Simulation summary

Formula & System & Method & Remark & ΔE‡_rev (adsorbed products) [eV] \\
\hline
hydroxylated (101) surface of α-cristobalite SiO2, 4.9 OH nm⁻², all single silanols & reaction O-Co(C5H5)* + HCOOH → O-Co(O2CH)* + CpH (co-reactant's ligand exchange; following O-H* + CoCp2 → O-Co(C5H5)* + CpH; the grafted Co is bonded to one O and one OH of the surface), periodic surface cell, 1.63 nm² & ωB97M-V//r²SCAN+rVV10 & r2SCAN+rVV10 missed its lab check on barriers; a lower path may exist; a spin crossing wasn't calculated; the reference surface isn't in its lowest form & 0.37 \\